Simulation summary

At the r2SCAN level, Zr6CuZn5 (Immm) shows a spectral position of the reflectivity minimum of 450 nm and a minimum reflectance of the dip of 50 %.
At the r2SCAN+U level, LiCoF4 (P21/c) shows a mean atomic spin moment of cobalt including its induced spin density of 4 μB.
At the r2SCAN+rVV10 shifted to the HSE06 gap level, C25H24AgN8O3P (P1) shows an E_onset (direct absorption, α = 1/μm) of 4.52 eV, a calculated offset of the absorption onset above the band gap of 0.03 eV, an E_onset (direct absorption, α = 10/μm) of 4.52 eV, an α at 589 nm (direct transitions only) of 0.00 per μm and a limiting efficiency of a 0.5-micrometre-thick solar cell based on the direct absorption spectrum of 0.0 %.
At the r2SCAN + spin-orbit coupling level, α-ZrI2 shows a VB spin splitting of 0.00 meV, a VB spin-splitting coefficient α of 0.00 eV Å, a spin splitting ΔCB of 0.00 meV and a conduction band spin splitting parameter αc of 0.00 eV Å.
According to r2SCAN+rVV10, C26H30Co2N16O6 (P-1) has an effective mass of holes within the layers of 13 m₀, a mh* (DOS) of 7.0 m₀, a valence-band effective DOS at room temperature of 4.6e+20 cm^-3, an E(VB) − E(VB−1) in the spin channel of the valence-band maximum of 0.05 eV and an absolute VBM↑–VBM↓ separation of 0.25 eV.
At the r2SCAN+rVV10 level, Tl2PtI4Br2 (C2/m) shows an effective mass of electrons along the crystallographic b axis of 0.39 m₀, a me* (12° from [001]) of 0.50 m₀ and a me* at 12° from the (100) plane normal of 0.54 m₀.
According to r2SCAN, ScMgSi (I4/mmm) has an unscreened Drude plasma energy of 3.15 eV, a lowest bare plasma energy over all polarisations of 1.93 eV, a first (lowest) plasmon energy of 14.79 eV, a percentage of solar radiation absorbed by an opaque slab of 49 %, a luminous transmittance T_lum for a 10 nm thin film of 24 % and a hyperbolic window width of 0.00 eV.
According to r2SCAN+rVV10, LiPH2Se2 (C2/m) has a mh* (DOS) of 1.8 m₀, a valence-band effective DOS at room temperature of 6e+19 cm^-3 and an energy separation ΔE to the next valence band of 0.37 eV.
According to r2SCAN, MgRhCuAu (Pmmm) has an average volume per atom of 15 Å³/atom.
At the r2SCAN+U level, KCoF4 (Cmcm) shows a magnetization M of 0.0 μB/atom.
At the r2SCAN level, MnNiGa2 (P4/mmm) shows an avg. Bader charge (Mn) of 0.30 e, an avg. Bader charge (Ni) of -0.35 e and an avg. Bader charge (Ga) of 0.03 e.
According to r2SCAN+U+rVV10, MnCrI4 (C2/m) has a shortest Cr–I bond length of 2.76 Å and a shortest Mn–I bond length of 2.84 Å.
According to r2SCAN, DyFe4Si2 (Pnnm) has an avg. Bader charge (Dy) of 1.55 e, an avg. Bader charge (Fe) of -0.05 e and an avg. Bader charge (Si) of -0.67 e.
At the r2SCAN level, Sm2AlGe3 (Pnma) shows a formation energy per atom of -0.7 eV per atom.
According to r2SCAN, Mg2Zr7 (P-31m) has a ρλ product along the least favorable axis of 38.1 ×10⁻¹⁶ Ω m².
According to HSE06, ScSbTe3 (Pnma) has a calculated min. direct gap of 1.18 eV, a calculated band gap including spin-orbit coupling of 0.95 eV and a calculated direct gap Eg,dir with spin-orbit coupling included of 0.98 eV.
At the r2SCAN level, ZrRh4Zn3 (R-3m) shows a ρλ product along the least favorable axis of 14.3 ×10⁻¹⁶ Ω m².
According to r2SCAN+rVV10, Rb2CaSn2Se4 (C2/m) has a magnitude of the Ca quadrupole coupling constant of 0.554 MHz, a highest zero-field quadrupole resonance frequency of the Ca nuclei of 0.107 MHz, an electric field gradient Vzz at Sn of -12.2 ×10²¹ V/m² and a η of the EFG at Sn of 0.13.
At the r2SCAN+rVV10 level, CuAu-I ordered InGaAs2 (P-4m2) shows an in-plane (ab) hole effective mass of 0.30 m₀ and a hole effective mass along the c axis of 0.40 m₀.
At the r2SCAN+rVV10 shifted to the HSE06 gap level, C14H13BClF2N3O (P-1) shows a calculated offset of the absorption onset above the band gap of 0.11 eV, an E_onset (direct absorption, α = 10/μm) of 2.42 eV, an α at 589 nm (direct transitions only) of 0.00 per μm and a limiting efficiency of a 0.5-micrometre-thick solar cell based on the direct absorption spectrum of 14.9 %.
According to r2SCAN, RhCu2Au (P4/mmm) has a Rh 4d partial density of states at the Fermi level per eV per Rh atom of 1.89, a Cu 3d partial density of states at the Fermi level per eV per Cu atom of 0.31 and an Au 5d partial density of states at the Fermi level per eV per Au atom of 0.064.
At the r2SCAN level, ScPd6In (P4/mmm) shows a real part of the dielectric function at 633 nm of 8.1 and an absorptive part ε2 of the complex permittivity for 633 nm light of 28.
At the r2SCAN level, Cu3ZnF8 (P1) shows a band gap pressure coefficient of -22.7 meV/GPa, a calculated band gap volume deformation potential of 0.76 eV, a calculated change in the smallest direct energy gap per unit volumetric strain of 0.83 eV, a normalized volume derivative of the magnetic moment, (V/M)(dM/dV) of 0.06 and a bulk modulus −V(∂P/∂V) of 33.4 GPa.
At the r2SCAN+rVV10 level, ordered GeTe0.5Se0.5 (Pm) shows an electric field gradient Vzz at Se of -7.12 ×10²¹ V/m² and a η of the EFG at Se of 0.40.